Simulation summary

## amorphous sp² network of BN, one H2 molecule
transition-state theory on r2SCAN+rVV10 results
remark: not checked against measurements; the glass is a bond-switching model; for the intact gas, which may also react with the glass; uncertain by an order of magnitude or more; a real film may be far more permeable; in some cells the gas reacts beyond the saddle
median log10 gas permeability over 5 cells (mol·m⁻¹·s⁻¹·Pa⁻¹, dilute limit, 25 °C): -38.1
median log10 gas permeability over 5 cells (mol·m⁻¹·s⁻¹·Pa⁻¹, dilute limit, 200 °C): -29.0
median log10 gas permeability over 5 cells (mol·m⁻¹·s⁻¹·Pa⁻¹, dilute limit, 400 °C): -24.3

## adsorbed CH₃CHCO on Co(0001)
detailed balance with unit sticking on r2SCAN+rVV10//rev-vdW-DF2 results
remark: the same calculation in rev-vdW-DF2 missed its lab check on binding energies
common logarithm of the desorption rate coefficient k_des in s⁻¹ at 200 °C: 0.7
common logarithm of the desorption rate coefficient k_des in s⁻¹ at 300 °C: 3.7
common logarithm of the desorption rate coefficient k_des in s⁻¹ at 400 °C: 5.8

## O_i in amorphous Ga₂O₃, site that at defect charge 0 hosts a peroxo group, with two O–Ga bonds of 1.97 and 1.98 Å from one O and two of 1.94 and 1.95 Å from the other
DD-PBE0 results
remark: a learned potential made the glass; not checked against measurements, and a related check on crystals missed; a single hole may be bound too weakly; one site in one model
effective U parameter (correlation energy): -0.63 eV

## boron arsenide [F4̄3m, no. 216], (111) CTB, ortho-twin
LDA on r2SCAN geometries results
remark: not checked against measurements
fault energy per unit area: -1.0 mJ/m²

## polar orthorhombic (Pca21) Hf₀.₅Zr₀.₅O₂ with Ti on 6.25% of the cation sites, unstressed, disorder represented by a single Hf₁₅Zr₁₅Ti₂O₆₄ quasirandom cell
r2SCAN+rVV10 results
crystal volume per cation-sublattice site: 33.21 Å³
mean displacement of the anions along the polar axis from the cubic fluorite positions: 0.283 Å

## ZrO₂ (polar orthorhombic Pca2₁) doped with Y on 6.25% of the cation sublattice and charge-balanced by vacancies on 1.56% of O sites, (111) thin film under -2% biaxial strain, one quasirandom Zr₃₀Y₂O₆₃ supercell
r2SCAN+rVV10 results
remark: not checked against measurements
a-axis length: 5.230 Å
b: 5.044 Å
c-axis length: 5.091 Å

## α-alumina [R3̄c, no. 167], Y replacing Al, charge +1, spin 1/2, about C1 symmetry, nucleus: Al with 5 O at 1.79 to 2.00 Å, 2.34 Å from the atom with the most spin
r2SCAN on HSE06 geometries results
local spin population from Voronoi analysis: -0.003 electrons

## the gas-phase dissociative ionization e⁻ + Hhfac → CF3C(OH)CC(O)CF3⁺ (rearranged) + H + 2 e⁻, parent molecule: hexafluoroacetylacetone (enol)
ωB97M-V//ωB97X-D3(BJ) results
Eth (thermochemical, 0 K): 14.50 eV

## the reaction Ir(CH2CHCH)(CO)3* → Ir(CO)3* + CH2CHCH* on Ir(211)
harmonic transition-state theory on RPBE//rev-vdW-DF2 results
remark: the barrier may be far too high, as the path may not begin at the reactant's lowest pose; only an estimate, as no saddle converged
200 °C forward rate constant, log10(k/s⁻¹): 6.0
300 °C forward rate constant, log10(k/s⁻¹): 7.3
400 °C forward rate constant, log10(k/s⁻¹): 8.3
lg(k_rev/s⁻¹) at 300 °C, site-normalised, unit coverages: -7.7

## zinc-blende GeSi, Nb replacing Ge, ordered approximant, charge state q = +1, with Nb off-centering, electron–phonon scattering not included
HSE06 (partly with r2SCAN force constants) + T-matrix and Boltzmann transport results
remark: the same calculation in r2SCAN missed its lab check on dopants that give free carriers; from a small supercell, whose images affect the defect strongly; the real, disordered material conducts heat much less well
phonon thermal conductivity at 300 K and a defect density of 1 × 10¹⁷ cm⁻³: 132 W/(m·K)
κL at 300 K with 1 × 10¹⁸ defects/cm³: 128 W/(m·K)
kL (300 K, defect conc. 1e19 cm⁻³): 101 W/(m·K)
phonon thermal conductivity at 300 K and a defect density of 1 × 10²⁰ cm⁻³: 47.0 W/(m·K)
lattice thermal conductivity (LTC) with 1 × 10^21 defects/cm^3 at T = 300 K: 16.1 W/(m·K)

## reaction Si2H6* → 2 SiH3* on Si-terminated C54-TiSi2(111) precovered with 3.7 N(CH3)2 per nm², 1.36 nm² of surface per periodic cell
rev-vdW-DF2 results
remark: the layer rearranges into a higher form than its reference, and a lower one may exist
length of the breaking Si-Si bond at the TS: 3.05 Å
transition-state imaginary-mode wavenumber with immobile slab atoms, sign dropped: 358 cm-1
transition-state net Bader charge of the adsorbate: -0.40 e
ZPVE correction to the forward barrier height: -0.04 eV

## amorphous In-Ga-Zn oxide (In:Ga:Zn = 1:1:2), O atom (bonded to 2 In and 2 Zn; 3.49 Å from the defect) at interstitial H (charge -1; as H on metal; nearest metals Zn at 1.7 Å, Zn at 1.8 Å, Ga at 2.2 Å, Zn at 2.9 Å and Zn at 3.1 Å)
HSE06 on r2SCAN geometries results
remark: such values missed their lab check; a learned potential made the glass; usually not the lowest form at this charge; includes a lasting rearrangement of the glass; the sign means little, as η is near 1
¹⁷O QCC (C_Q): 3.06 MHz

## hydroxylated monoclinic ZrO₂ (1̄11) slab, 4.5 bridging OH per nm², 3.0 OH per nm² replaced by Cl, simulation cell with a 1.33 nm² cross-section parallel to the surface
r2SCAN+rVV10 results
initial mean Bader charge of surface Zr later bonded to 1 added Cl: 2.68 e
mean QTAIM (Bader) atomic charge of surface Zr in the modified surface, 1 added Cl attached: 2.65 e
avg. Zr-O back bond length, surface before modification, intact bonds, surface Zr with 1 added Cl: 2.173 Å
dbb(Zr–O), mean over intact back bonds, after modification, surface Zr bonded to 1 added Cl: 2.156 Å

## HfNiAl [P-62m], r2SCAN structure
LAK results
Sharvin conductance per unit area through the (0001) plane: 0.598 ×10¹⁵ S/m²
Sharvin conductance per unit area through the (101̄0) plane: 0.116 ×10¹⁵ S/m²
Sharvin conductance per unit area through the (112̄0) plane: 0.115 ×10¹⁵ S/m²
Sharvin conductance per unit area through the (101̄1) plane: 0.528 ×10¹⁵ S/m²

## elementary step Rh(CH₂CHCH₂)(CO)₂* + O* → Rh(CH₂CHCH₂)(CO)* + CO₂* on Rh(211)
harmonic transition-state theory on r2SCAN+rVV10//rev-vdW-DF2 results
remark: the same calculation in rev-vdW-DF2 missed its lab check on barriers; the saddle is only one stage's, and another may be higher; DFT didn't follow the whole path; the slab's lower magnetic state isn't used
log10 of the forward reaction rate per site in s⁻¹ at unit coverages and 200 °C: -3.7
log10 of the forward reaction rate per site in s⁻¹ at unit coverages and 300 °C: -0.8
log10 of the forward reaction rate per site in s⁻¹ at unit coverages and 400 °C: 1.2
lg(k_rev/s⁻¹) at 300 °C, site-normalised, unit coverages: 0.5

## two-atom system of uncharged Mo and Xe in free space, in the lowest electronic state located
scalar-relativistic r2SCAN results
E_HOMO at R = 1.4 Å: -4.31 eV
E_HOMO at R = 1.5 Å: -4.62 eV
E_HOMO at R = 1.6 Å: -4.37 eV
E_HOMO at R = 1.8 Å: -3.83 eV
E_HOMO at R = 2 Å: -3.44 eV
E_HOMO at R = 2.2 Å: -3.02 eV